iridium monosilicide (space group Pnma, #62), (111) facet, outer planes as cut: Si/Ir/Si2/Ir at depths of 0.0/0.2/0.3/0.5 Å, axes: 5.6 × 3.3 × 6.3 Å | rev-vdW-DF2 (remark: not checked against measurements) | surface energy (at mid-range chemical potentials) 1.8 J/m² | surface energy (Si-poor limit) 2.0 J/m² | surface energy (Si-rich limit) 1.7 J/m²
unsupported (001) thin film of brookite-phase TiO2 with 6 cation layers, orientation given for a 9.2 × 5.4 × 5.1 Å bulk cell, excess oxygen bound as peroxide, 2 O per 50 Å² cell on each surface | r2SCAN+rVV10 (remark: not checked against measurements) | surface energy (mean of both faces, relative to the crystal and free O2 at 0 K) 1.6 J/m² | energy change from the bare film (per O added as a peroxide, taking up O2, negative if favorable) 0.361 eV | magnitude of the difference between its faces' vacuum levels 0.08 eV | change in ionisation energy from the bare film (from the bulk band edge, mean of both faces) 0.23 eV
a free-standing (101) film of 8 cation layers cut from polar orthorhombic (Pca21) ZrO2, polar axis c, with 1 × (O replaced by N on the positive face and O replaced by F on the negative face) per 37 Å² cell | r2SCAN+rVV10 (remark: not checked against measurements) | surface energy (mean of both faces, relative to the crystal and free HF and NH3 and H2O at 0 K) 2.1 J/m² | energy relative to the bulk monoclinic (P21/c) phase and free HF and NH3 and H2O at 0 K 633.6 meV per cation | energy of the crystal that it was cut from relative to the bulk monoclinic (P21/c) phase 34.8 meV per cation | energy change from the bare film (per pair of charges put on the faces, taking up HF and NH3 and giving off H2O, negative if favorable) -0.338 eV | vacuum level at the polarization's positive face minus that at its negative face -0.92 eV | change in ionisation energy from the bare film (from the bulk band edge, mean of both faces) 0.16 eV
a free-standing (110) film of 8 cation layers cut from cubic (fluorite, Fm-3m) CeO2, with 4 H2O taken up on each face per 42 Å² cell | one-shot HSE06 on r2SCAN+rVV10 orbitals and geometries (remark: the same calculation in r2SCAN+rVV10 missed its lab check) | surface energy (mean of both faces, relative to the crystal and free H2O at 0 K) -0.1 J/m² | energy change from the bare film (per H2O taken up, negative if favorable) -0.837 eV